Calculated properties

MgAl2Nb6C3 (Cm), Cm order with 33% unlike pairs / DFT-r2SCAN / density: 6.201 g/cm³ / mean distance to the nearest neighbour: 2.364 Å / lattice constant a: 5.390 Å / lattice constant b: 9.333 Å / lattice constant c: 14.41 Å / β of the conventional cell: 97.14 °
Cu3Au-type PtCu$_3$, -3% [110] uniaxial strain / DFT-r2SCAN / density: 12.93 g/cm³ / mean distance to the nearest neighbour: 2.527 Å / shortest distance from Cu to its first shell of neighbours: 2.527 Å / longest distance from Cu to its first shell of neighbours: 2.614 Å / mean transverse strain: 1.045 %
tungsten silicide (Cmcm, no. 63) / DFT-r2SCAN / density: 9.726 g/cm³ / mean distance to the nearest neighbour: 2.586 Å / lattice constant a: 3.209 Å / lattice constant b: 12.28 Å / lattice constant c: 4.160 Å / mean distance from the W site to its 10 nearest neighbours: 2.630 Å; vs measured: WSi2 (tetragonal, I4/mmm): density = 9.87 g/cm³ (theoretical density)
La$_2$SbSe (Fd-3m, no. 227), -1.2% biaxial strain parallel to (001) / DFT-r2SCAN / density: 6.380 g/cm³ / mean distance to the nearest neighbour: 3.108 Å / shortest distance from Se to its first shell of neighbours: 3.086 Å / longest distance from Se to its first shell of neighbours: 3.140 Å / strain normal to the (001) plane: 0.317 %
CsRuO3 (R-3m) / DFT-r2SCAN / density: 5.469 g/cm³ / mean distance to the nearest neighbour: 2.162 Å / lattice constant a: 5.433 Å / lattice constant c: 20.09 Å / mean distance from the Cs site to its 9 nearest neighbours: 3.155 Å
Co2BiAsS2 (P21) / DFT-HSE06 / density: 8.086 g/cm³ / mean distance to the nearest neighbour: 2.326 Å / lattice constant a: 5.748 Å / lattice constant b: 5.757 Å / lattice constant c: 5.782 Å / β of the conventional cell: 90.82 °
ordered Cd$_{0.25}$Hg$_{0.25}$Zn$_{0.5}$Te$_{0.5}$Se$_{0.5}$ (P1, no. 1) / DFT-HSE06 / density: 6.164 g/cm³ / mean distance to the nearest neighbour: 2.577 Å / lattice constant a: 6.153 Å / lattice constant b: 6.158 Å / lattice constant c: 7.450 Å / mean distance from the Cd site to its 4 nearest neighbours: 2.745 Å
LiTmNiSn (F-43m) / DFT-PBEsol / density: 8.669 g/cm³ / mean distance to the nearest neighbour: 2.801 Å / lattice constant a: 6.469 Å / mean distance from the Tm site to its 8 nearest neighbours: 2.801 Å
Ba$_2$SrP$_2$O$_8$ (R-3m, no. 166) / DFT-HSE06 / density: 4.959 g/cm³ / mean distance to the nearest neighbour: 1.775 Å / lattice constant a: 5.557 Å / lattice constant c: 20.75 Å / mean distance from the P site to its 4 nearest neighbours: 1.540 Å
tin monocarbide (R3m, no. 160) / DFT-r2SCAN / density: 6.742 g/cm³ / mean distance to the nearest neighbour: 2.186 Å / lattice constant a: 3.570 Å / lattice constant c: 70.00 Å / mean distance from the Sn site to its 4 nearest neighbours: 2.187 Å
NaFeClBr$_3$ (P1, no. 1) / DFT-PBEsol / density: 2.875 g/cm³ / mean distance to the nearest neighbour: 2.343 Å / lattice constant a: 6.394 Å / lattice constant b: 6.425 Å / lattice constant c: 6.480 Å / mean distance from the Na site to its 4 nearest neighbours: 2.844 Å
LaSc$_4$Ga$_5$ (P4/mmm, no. 123) / DFT-r2SCAN / density: 5.499 g/cm³ / mean distance to the nearest neighbour: 2.937 Å / lattice constant a: 3.439 Å / lattice constant c: 17.04 Å / mean distance from the La site to its 12 nearest neighbours: 3.301 Å
AuInS$_2$ (Pna2$_1$, no. 33) / DFT-r2SCAN / density: 6.274 g/cm³ / mean distance to the nearest neighbour: 2.365 Å / lattice constant a: 7.283 Å / lattice constant b: 8.239 Å / lattice constant c: 6.632 Å / mean distance from the Au site to its 4 nearest neighbours: 2.660 Å
K$_2$BiRuO$_6$ (Fm-3m, no. 225) / DFT-r2SCAN / density: 5.493 g/cm³ / mean distance to the nearest neighbour: 2.144 Å / lattice constant a: 8.366 Å / mean distance from the Bi site to its 6 nearest neighbours: 2.296 Å
Ti$_5$Mo$_4$Fe (P4/mmm, no. 123) / DFT-PBEsol / density: 7.644 g/cm³ / mean distance to the nearest neighbour: 2.662 Å / lattice constant a: 3.071 Å / lattice constant c: 15.64 Å / mean distance from the Ti site to its first shell of neighbours: 2.764 Å
ordered AlP$_{0.4}$As$_{0.6}$ (I-4m2, no. 119) / DFT-r2SCAN / density: 3.200 g/cm³ / mean distance to the nearest neighbour: 2.417 Å / lattice constant a: 3.958 Å / lattice constant c: 27.94 Å / mean distance from the Al site to its 4 nearest neighbours: 2.422 Å